HSE06 run on N-decorated O vacancy near the interface of amorphous SiO2 on amorphous InGaZnO4 (interface model 2), 6.6 Å from interface 1 on the amorphous InGaZnO4 side (remark: one site in one model; a nearby site is lower; a lower state of another sort isn't counted; a lower structure may be missing; includes a wider rearrangement of the stack; an unsure charge correction; not checked against measurements) finished: passivation reaction energy (negative if exothermic) exchanging atoms with N2 molecules (Fermi level at mid-gap of amorphous InGaZnO4) = -0.34 eV, passivation reaction energy (negative if exothermic) from NH3, releasing 3/2 H2 (Fermi level at mid-gap of amorphous InGaZnO4) = 0.78 eV
HSE06 run on oxygen-vacancy–nitrogen complex near the interface of an amorphous HfO2 film on amorphous InGaZn4O7, 0.6 Å from interface 1 on the amorphous InGaZn4O7 side (remark: one site in one model; a nearby site is lower; a lower state of another sort isn't counted; includes a wider rearrangement of the stack; a lower structure may be missing; its depth differs with its charge; not checked against measurements) finished: passivation reaction energy (negative if exothermic) exchanging atoms with N2 molecules (Fermi level at mid-gap of amorphous InGaZn4O7) = 2.69 eV, passivation reaction energy (negative if exothermic) from NH3, releasing 3/2 H2 (Fermi level at mid-gap of amorphous InGaZn4O7) = 3.80 eV
HSE06 run on oxygen-vacancy–nitrogen complex near the interface of an amorphous Al2O3 film on amorphous InGaZnO4, 5.1 Å from interface 1 on the amorphous Al2O3 side (remark: one site in one model; a nearby site is lower; a lower state of another sort isn't counted; a lower structure may be missing; not checked against measurements) finished: passivation reaction energy (negative if exothermic) exchanging atoms with N2 molecules (Fermi level at mid-gap of amorphous InGaZnO4) = 2.86 eV, passivation reaction energy (negative if exothermic) from NH3, releasing 3/2 H2 (Fermi level at mid-gap of amorphous InGaZnO4) = 3.97 eV
r2SCAN run on an O vacancy with added N near the interface of amorphous Al2O3 on amorphous In3GaZn2O8, 2.6 Å into the amorphous In3GaZn2O8 from interface 1 (remark: one site in one model; the defect moves or rebonds away from this site; a lower structure may be missing; includes a wider rearrangement of the stack; not checked against measurements) finished: passivation reaction energy (negative if exothermic) exchanging atoms with N2 molecules (Fermi level at mid-gap of amorphous In3GaZn2O8) = 2.23 eV, passivation reaction energy (negative if exothermic) from NH3, releasing 3/2 H2 (Fermi level at mid-gap of amorphous In3GaZn2O8) = 3.22 eV
r2SCAN run on oxygen-vacancy–nitrogen complex near the interface of an amorphous Al2O3 film on amorphous InGaZn4O7, 0.4 Å from interface 2 on the amorphous Al2O3 side (remark: one site in one model; a nearby site is lower; a lower state of another sort isn't counted; includes a wider rearrangement of the stack; an unsure charge correction; a lower structure may be missing; not checked against measurements) finished: passivation reaction energy (negative if exothermic) exchanging atoms with N2 molecules (Fermi level at mid-gap of amorphous InGaZn4O7) = 2.10 eV, passivation reaction energy (negative if exothermic) from NH3, releasing 3/2 H2 (Fermi level at mid-gap of amorphous InGaZn4O7) = 3.09 eV
HSE06 run on near-interface O vacancy with N incorporated in an amorphous Al2O3/bixbyite In2O3(001) stack, 0.0 Å from interface 1, on the bixbyite In2O3 side (remark: one site in one model; includes a wider rearrangement of the stack; not checked against measurements) finished: passivation reaction energy (negative if exothermic) exchanging atoms with N2 molecules (Fermi level at mid-gap of bixbyite In2O3) = 2.01 eV, passivation reaction energy (negative if exothermic) from NH3, releasing 3/2 H2 (Fermi level at mid-gap of bixbyite In2O3) = 3.12 eV
HSE06 run on oxygen-vacancy–nitrogen complex near the interface of an amorphous Al2O3 film on amorphous InGa3Zn2O8, 1.1 Å from interface 1 on the amorphous InGa3Zn2O8 side (remark: one site in one model; a lower structure may be missing; includes a wider rearrangement of the stack; an unsure charge correction; its depth differs with its charge; not checked against measurements) finished: passivation reaction energy (negative if exothermic) exchanging atoms with N2 molecules (Fermi level at mid-gap of amorphous InGa3Zn2O8) = 1.63 eV, passivation reaction energy (negative if exothermic) from NH3, releasing 3/2 H2 (Fermi level at mid-gap of amorphous InGa3Zn2O8) = 2.75 eV
HSE06 run on oxygen-vacancy–nitrogen complex near the interface of an amorphous HfO2 film on amorphous In3GaZn2O8, 2.9 Å from interface 1 on the amorphous In3GaZn2O8 side (remark: one site in one model; includes a wider rearrangement of the stack; a lower structure may be missing; not checked against measurements) finished: passivation reaction energy (negative if exothermic) exchanging atoms with N2 molecules (Fermi level at mid-gap of amorphous In3GaZn2O8) = 3.14 eV, passivation reaction energy (negative if exothermic) from NH3, releasing 3/2 H2 (Fermi level at mid-gap of amorphous In3GaZn2O8) = 4.25 eV
HISS run on oxygen-vacancy–nitrogen complex near the interface of an amorphous HfO2 film on amorphous In2O3, 2.4 Å from interface 1 on the amorphous In2O3 side (remark: one site in one model; a lower structure may be missing; includes a wider rearrangement of the stack; not checked against measurements) finished: passivation reaction energy (negative if exothermic) exchanging atoms with N2 molecules (Fermi level at mid-gap of amorphous In2O3) = 1.36 eV, passivation reaction energy (negative if exothermic) from NH3, releasing 3/2 H2 (Fermi level at mid-gap of amorphous In2O3) = 2.58 eV
HISS run on O vacancy with added N near the interface of SiO2 on Si0.5Ge0.5(001) strained to Si, in the Si0.5Ge0.5, 0.3 Å away from interface 1 (remark: one site in one model; not checked against measurements) finished: passivation reaction energy (negative if exothermic) exchanging atoms with N2 molecules (Fermi level at mid-gap of Si0.5Ge0.5) = -1.35 eV, passivation reaction energy (negative if exothermic) from NH3, releasing 3/2 H2 (Fermi level at mid-gap of Si0.5Ge0.5) = -0.13 eV
HISS run on an O vacancy with added N near the interface of amorphous HfO2 on amorphous InGa3Zn2O8, 6.3 Å into the amorphous InGa3Zn2O8 from interface 1 (remark: one site in one model; a nearby site is lower; a lower state of another sort isn't counted; a lower structure may be missing; not checked against measurements) finished: passivation reaction energy (negative if exothermic) exchanging atoms with N2 molecules (Fermi level at mid-gap of amorphous InGa3Zn2O8) = 1.78 eV, passivation reaction energy (negative if exothermic) from NH3, releasing 3/2 H2 (Fermi level at mid-gap of amorphous InGa3Zn2O8) = 3.00 eV
HSE06 run on oxygen-vacancy–nitrogen complex near the interface of an amorphous Al2O3 film on amorphous SiO2, 0.6 Å from interface 1 on the amorphous Al2O3 side (remark: one site in one model; not checked against measurements) finished: passivation reaction energy (negative if exothermic) exchanging atoms with N2 molecules (Fermi level at mid-gap of amorphous Al2O3) = 0.19 eV, passivation reaction energy (negative if exothermic) from NH3, releasing 3/2 H2 (Fermi level at mid-gap of amorphous Al2O3) = 1.31 eV
r2SCAN run on O vacancy with added N near the interface of SiO2 on Si3N4, 0.2 Å from interface 1 on the amorphous Si3N4 side (remark: one site in one model; not checked against measurements) finished: passivation reaction energy (negative if exothermic) exchanging atoms with N2 molecules (Fermi level at mid-gap of amorphous Si3N4) = -1.57 eV, passivation reaction energy (negative if exothermic) from NH3, releasing 3/2 H2 (Fermi level at mid-gap of amorphous Si3N4) = -0.58 eV